Simulation summary

Calculations on the Ti_Si-Al_Si associate in 4H-SiC (4H polytype, charge state -1, first Si site: 4 C neighbours at 1.89–1.90 Å, second Si site: 4 C neighbours at 1.88–1.89 Å) with r²SCAN (remark: such values missed their lab check) yield an initial-state Si 2p core-level binding-energy shift relative to the perfect crystal, averaged over 2 atoms 3.4 Å from the defect center of -0.47 eV, an initial-state Si 2p core-level binding energy shift relative to the pristine crystal, averaged over 2 atoms at 4.1 Å from the defect center (lower value of 2 inequivalent site types at that distance) of -0.46 eV, an initial-state Si 2p core-level binding energy shift relative to the pristine crystal, averaged over 2 atoms at 4.1 Å from the defect center (higher value of 2 inequivalent site types at that distance) of -0.27 eV and a Si 2p binding energy shift relative to defect-free bulk in the initial-state approximation (single atom 4.6 Å from the defect centre) of -0.26 eV. Calculations on B on Si's site next to Ga on Si's site in diamond cubic Si in Fd-3m (charge 0) with r²SCAN (remark: such values missed their lab check; the ground state's spin is unsure; HSE06 may give another structure; one k-point can split like atoms by about 0.3 eV; the frozen core may make Si's shifts 10 to 20% too large) yield an initial-state ΔEB(Si 2p), defective minus perfect crystal, for a single atom 2.6 Å from the defect centre (lower signed value of 2 site types there) of -0.13 eV, an initial-state Si 2p core-level binding energy shift relative to the pristine crystal, averaged over 2 atoms at 2.6 Å from the defect center (higher value of 2 inequivalent site types at that distance) of -0.07 eV, an initial-state Si 2p core-level binding-energy shift relative to the perfect crystal, averaged over 3 atoms 3.1 Å from the defect center of -0.44 eV, an initial-state Si 2p core-level binding-energy shift relative to the perfect crystal, averaged over 5 atoms 3.9 Å from the defect center of -0.11 eV, an initial-state Si 2p core-level binding-energy shift relative to the perfect crystal, averaged over 5 atoms 4.1 Å from the defect center of -0.19 eV and an initial-state Si 2p core-level binding-energy shift relative to the perfect crystal, averaged over 3 atoms 4.6 Å from the defect center of -0.01 eV. Calculations on the Ti_Si-C_Si associate in β-Si3N4 (net charge 0 e) with r²SCAN (remark: such values missed their lab check) yield an initial-state Si 2p core-level binding-energy shift relative to the perfect crystal, averaged over 2 atoms 3.2 Å from the defect center of 0.10 eV, a N 1s binding energy shift relative to defect-free bulk in the initial-state approximation (single atom 3.3 Å from the defect centre) of 0.54 eV, a Si 2p binding energy shift relative to defect-free bulk in the initial-state approximation (single atom 3.4 Å from the defect centre) of -0.17 eV and an initial-state Si 2p core-level binding-energy shift relative to the perfect crystal, averaged over 2 atoms 4.1 Å from the defect center of 0.05 eV.